orthorhombic YAgSnS4 [Imma] was studied in DFT (r2SCAN), where its hole mass (along a) equals 0.35 m_e, its hole mass (along c) equals 1.2 m_e and its hole mass (along b) equals 3.9 m_e.
rhombohedral CaMn3Cl8 [R-3m] was studied in r2SCAN+U+rVV10, where its electron density of states mass equals 4.7 m_e, its effective density of conduction states at 300 K equals 2.6e+20 per cm³, its distance to the next conduction band of its spin equals 0.00 eV, its hole mass equals 4.4 m_e, its hole density of states mass equals 8.0 m_e and its effective density of valence states at 300 K equals 5.6e+20 per cm³.
Within DFT (r2SCAN), orthorhombic YFe2SiC [Cmcm] is found to have a nearest neighbours (Fe–C) of 1.82 Å, a nearest neighbours (Fe–Si) of 2.38 Å and a nearest neighbours (Y–C) of 2.56 Å.
Within DFT (r2SCAN), rhombohedral La4ZnAl2 [R-3m] is found to have a volume of 30.4 Å³ per atom.
triclinic La2NiPuO8 [P-1] was studied in r2SCAN+U shifted to the HSE06 gap, where its calculated onset above band gap equals 0.33 eV, its onset of direct absorption at 10 per μm equals 2.87 eV, its direct absorption at 589 nm equals 0.00 per μm and its efficiency of an ideal solar cell 0.5 μm thick by direct absorption equals 11.1 %.
Within r2SCAN+rVV10, monoclinic Na3PuSb2Te6 [C2/m] is found to have an electron effective mass of 10.00 electron masses.
Within DFT (r2SCAN), EuBe2(BO3)2 [Fddd] is found to have a nearest neighbours (B–O) of 1.37 Å, a nearest neighbours (Be–O) of 1.60 Å and a nearest neighbours (Eu–O) of 2.70 Å.
Within DFT (r2SCAN), monoclinic Y4SiSe2S [P2/m] is found to have a resistivity times mean free path along worst axis of 26.1 ×10⁻¹⁶ Ω m².
Within r2SCAN+U, monoclinic SrCo4O8 [C2/m] is found to have an electrons per atom (filled shells, Co 3d) of 7.0, a band centre from the valence band top (filled shells, Co 3d) of -2.77 eV, an electrons per atom (filled shells, O 2p) of 4.9 and a band centre from the valence band top (filled shells, O 2p) of -3.17 eV.
Within r2SCAN+rVV10, monoclinic C15H17NO3 [P21] is found to have a mean Bader charge (C) of 0.19 e, a mean Bader charge (H) of 0.05 e, a mean Bader charge (O) of -0.97 e and a mean Bader charge (N) of -0.71 e.
tetragonal Ti2PtIn [P4/mmm] was studied in DFT (r2SCAN), where its largest spin moment within a sphere equals 0.75 μB and its best other order less best altermagnet equals -96 meV per magnetic atom.
rhombohedral RbCo2SbCl8 [R-3] was studied in r2SCAN+U+rVV10, where its hole mass (in the ab plane) equals 7.4 m_e and its hole mass (along c) equals 9.1 m_e.
hexagonal Zr5InBi3 [P63/mcm] was studied in DFT (r2SCAN), where its mean Bader charge (Zr) equals 1.04 e, its mean Bader charge (In) equals -1.01 e and its mean Bader charge (Bi) equals -1.39 e.
rhombohedral YPt2Zn [R-3m] was studied in DFT (r2SCAN), where its field gradient Vzz (Y) equals -5.88 ×10²¹ V/m², its field gradient's asymmetry (Y) equals 0.00, its field gradient Vzz (Zn) equals 7.22 ×10²¹ V/m², its field gradient's asymmetry (Zn) equals 0.00, its quadrupole coupling size (Zn) equals 21.3 MHz and its highest NQR line (Zn) equals 6.39 MHz.
trigonal Ca3Mg2Cu2P4 [P-3m1] was studied in DFT (r2SCAN), where its bulk over shear modulus equals 1.38, its longitudinal sound speed equals 6.57 km/s, its transverse sound speed equals 3.99 km/s, its mean sound speed equals 4.41 km/s, its Debye temperature equals 486 K and its minimum lattice thermal conductivity equals 1.1 W/(m K).
Within DFT (r2SCAN), Zr4NiIr [I422] is found to have a shear modulus of 26.0 GPa, a Young's modulus of 73.2 GPa, a Poisson ratio of 0.41, a density of 8.86 g/cm³, a hydrostatic bulk modulus of 131 GPa and a universal anisotropy index of 1.0.
orthorhombic TiCuSi [Pnma] was studied in DFT (r2SCAN), where its formation energy equals -0.57 eV per atom.
Within DFT (r2SCAN), rhombohedral Sc2BiAs [R-3m] is found to have a calculated band gap of 0.00 eV.
orthorhombic LaMg5Pd2 [Immm] was studied in DFT (r2SCAN), where its mean Bader basin volume (La) equals 25.9 Å³, its mean Bader basin volume (Mg) equals 11.2 Å³ and its mean Bader basin volume (Pd) equals 47.4 Å³.
Within r2SCAN+rVV10, monoclinic C16H8O8Th [C2/c] is found to have a mean Bader charge (Th) of 2.99 e, a mean Bader charge (H) of 0.09 e, a mean Bader charge (C) of 0.41 e and a mean Bader charge (O) of -1.28 e.
Within HSE06 + SOC, orthorhombic copper germanium sulfide [Imm2] is found to have an electron effective mass of 0.32 electron masses.
Within r2SCAN+rVV10, C15H16BrNO4 [P21] is found to have a mean Bader basin volume (C) of 8.6 Å³, a mean Bader basin volume (H) of 6.2 Å³, a mean Bader basin volume (O) of 16.9 Å³, a mean Bader basin volume (N) of 11.3 Å³ and a mean Bader basin volume (Br) of 37.9 Å³.
SrV2O6 [P-31m] was studied in hybrid DFT (HSE06), where its calculated least direct gap equals 3.06 eV and its calculated band gap with spin-orbit coupling equals 2.98 eV.
Within r2SCAN+rVV10 shifted to the HSE06 gap, triclinic C13H16N6O [P-1] is found to have an onset of direct absorption at 1 per μm of 4.26 eV, a calculated onset above band gap of 0.13 eV, an onset of direct absorption at 10 per μm of 4.29 eV, a direct absorption at 589 nm of 0.00 per μm and an efficiency of an ideal solar cell 0.5 μm thick by direct absorption of 0.0 %.